Task: estimate the DFT (r2SCAN) result for the (010) surface plane of BaLaNO [Pca2₁, #29] (film thickness 8.6 Å).
Answer: calculated direct gap Eg,dir 0.847 eV

Q: What does r2SCANh give for Tl₅HgNb₂S₈ [C2, #5] (intermediate defect pair) (remark: doubtful: it includes the strain energy of another functional's geometry)?
A: The E_int of the pair (< 0 for attraction) is -0.877 eV.

Task: estimate the DFT (r2SCAN) result for Cs₄TeSeO₈ [Cmmm, #65] (remark: doubtful: the cell and its end members may not have kept one structure).
Answer: E_mix (ref. Cs₂TeO₄ and Cs₂SeO₄, both I4/mmm) 3.365 meV per atom

Q: What does hybrid DFT (HSE06) give for the V_N× defect (site 3 of 3) in Zr₄NbN₅ [R3̄m, #166] (30-atom supercell)?
A: The DOS near EF (about ±0.4 eV) is 0.288 states/eV per atom.